r²SCAN predicts that Ga3Ti5Sc (P6_3/mcm, no. 193) has a Weiss temperature θW of 10 K.